DFT results

According to optB88-vdW//rev-vdW-DF2, RhAl(110) slab with Al/Rh termination and a CH3 adsorbate layer (lateral cell area: 1.01 nm²) (remark: not checked against measurements; a forced packing, past saturation) has an E_ads per adsorbate at 11.9 nm⁻² (average, negative = bound) of -1.21 eV.